Compound, Case, Method, Remark, Result
clean Ni(111) single-crystal surface, "ordered monolayer of the phosphonic acid C6H7O3P (R-PO(OH)2 → RPO3* + H2, R = phenyl), 3.21 molecules per square nanometre, with 1 in the computational cell", rev-vdW-DF2, -, "average number of bonds between adsorbate and surface, Nb 4 per molecule; average adsorbate–substrate bond length d(O–Ni) 1.99 Å"
adsorbate-free RuAl(110), "ordered monolayer of the sulfonic acid C6H6O3S (R-SO3H → RSO3* + ½ H2, R = phenyl), 3.19 molecules per square nanometre, with 2 in the computational cell", rev-vdW-DF2, "r2SCAN+rVV10's magnetism here may be an artefact; a ring has leant over, and binds through its carbons", "average number of bonds between adsorbate and surface, Nb 6.5 per molecule; average adsorbate–substrate bond length d(O–Al) 1.99 Å; average adsorbate–substrate bond length d(C–Ru) 2.28 Å; average adsorbate–substrate bond length d(O–Ru) 2.26 Å; average adsorbate–substrate bond length d(C–Al) 2.40 Å"
adsorbate-free GaN(10-10), "ordered monolayer of the sulfonic acid C6H6O3S (R-SO3H → RSO3* + H*, R = phenyl, H* on a surface anion), 3.04 molecules per square nanometre, with 1 in the computational cell", rev-vdW-DF2, -, "average number of bonds between adsorbate and surface, Nb 2 per molecule; average adsorbate–substrate bond length d(O–Ga) 2.00 Å"
clean W(110) single-crystal surface, "ordered monolayer of the phosphonic acid C7H9O3P (R-PO(OH)2 → RPO3H* + ½ H2, R = benzyl), 4.04 molecules per square nanometre, with 2 in the computational cell", rev-vdW-DF2, -, "average number of bonds between adsorbate and surface, Nb 2.5 per molecule; average adsorbate–substrate bond length d(O–W) 2.22 Å"
clean Ir(111) single-crystal surface, "ordered monolayer of the phosphonic acid C12H11O3P (R-PO(OH)2 → RPO3H* + ½ H2, R = biphenyl-4-yl), 5.24 molecules per square nanometre, with 2 in the computational cell", rev-vdW-DF2, -, "average number of bonds between adsorbate and surface, Nb 3 per molecule; average adsorbate–substrate bond length d(O–Ir) 2.28 Å"